First-principles data

formula, symmetry, method, mean atomic volume [A^3/atom]
Li₂BiAsSnS₆, "P3, no. 143", LDA, 20.1
Ag₃Co₃Sn₂, "Pm, no. 6", PBEsol, 15.2
Co2Ni2GeSi3, Pm, RPBE, 12.6
ordered Ge₀.₇₅Si₀.₂₅O₂, "Immm, no. 71", PBE, 9.4